{"formula": "ordered In0.25Ga0.5Al0.25As", "sg": "Pm", "case": "neutral As monovacancy (V_As) (next to 2 Al, 1 Ga and 1 In), 32-atom cell, from the pure elements", "xc": "PET-OMat-S (machine-learned potential)", "ΔEf [eV]": 2.63}